Q: What does r²SCAN+rVV10 give for Al(100)/SrBi2Ta2O9(100) (remark: this method failed a lab check: work of separation)?
A: The W_sep is 2.57 J m-2.

Task: estimate the DFT-r2SCAN result for the amorphous-SiO2/mostly crystalline HfO2 interface with an oxide layer of Ga and Ge in a 75:25 ratio (remark: a learned potential made the glass).
Answer: change in threshold voltage 0.175 V, thickness gain 2.199 Å and ΔE per cation vs. crystalline oxide 0.315 eV

Q: What does r²SCAN+rVV10 give for TiAl(101) on Pt2Si(101) (ThH2 structure) (remark: this method failed its lab check)?
A: The W_sep is 3.53 J m-2, the work of adhesion (lesser of the work of separation and twice the metal surface energy) is 3.53 J m-2 and the Young–Dupré contact angle is 44 degrees.

Task: estimate the r²SCAN+rVV10 with HSE06 band edges result for an AlSb(110)/ScTaO4(110) heterostructure.
Answer: hole barrier from AlSb into ScTaO4 4.02 eV and electron barrier from ScTaO4 into AlSb -0.22 eV